Formula	Symmetry	Functional	E_f [eV per atom]
MgBeSiC2	P3m1	r2SCAN	-0.15